Computed values

sX-LDA run on Al2GeO5 in No. 63 finished: calculated smallest direct gap = 5.895 eV
HSE run on InAlPSb in Cc, (010) surface, 17.0 Å film finished: calculated smallest direct gap = 1.831 eV
HISS run on BeCdSSe (11-20) in No. 156, film 9.5 angstroms in thickness finished: calculated smallest direct gap = 3.095 eV
HSE run on CaCdPH in P63mc, (11-20) surface, 10.5 Å film finished: calculated smallest direct gap = 2.128 eV
SCAN+rVV10 run on orthorhombic perovskite zinc metagermanate finished: calculated smallest direct gap = 2.637 eV
HSE12s run on BaPb2C2O6F2 in No. 166, two-dimensional crystal, 1-layer finished: calculated smallest direct gap = 5.567 eV
HSE03 run on GaAl2BP4 (11-20) in No. 156, film 9.2 angstroms in thickness finished: calculated smallest direct gap = 1.674 eV
HSE run on Ba3Sc2Bi4 in No. 12 finished: calculated smallest direct gap = 0.776 eV
SG4 run on FrLuS2, (11-20) thin film, thickness t ≈ 8 Å (ordered-cell indices), Rb substitution at the outermost Fr sites finished: calculated smallest direct gap = 2.344 eV
r²SCAN-L run on NaAg2Cl3 in No. 139 finished: calculated smallest direct gap = 2.949 eV
r²SCAN run on CdHgTe2 (1 1 0) in No. 122, film 11.5 angstroms in thickness finished: calculated smallest direct gap = 1.129 eV
MGGAC run on PoHgSe2 in No. 12, two-dimensional crystal, 3 layers thick finished: calculated smallest direct gap = 1.340 eV
HISS run on InGa2Al2Sb5 (0 1 0) in No. 8, film 4.4 angstroms in thickness finished: calculated smallest direct gap = 2.143 eV
HISS run on MgBeSe2 (0 1 0) in No. 8, film 7.7 angstroms in thickness finished: calculated smallest direct gap = 4.454 eV
HSE run on CsHg2GaSe4 (0 0 1) in No. 23, film 4.6 angstroms in thickness finished: calculated smallest direct gap = 3.155 eV
SCAN run on chalcopyrite AISe (1 1 0), film 10.7 angstroms in thickness finished: calculated smallest direct gap = 1.267 eV; vs experiment: bulk AgInSe2 (chalcopyrite, I-42d): band gap = 1.24 eV (direct)